r²SCAN predicts that the (110) surface of Pt2AuZn3 [P4/mmm] (6.0 Å film) has a work function φ of 4.78 eV.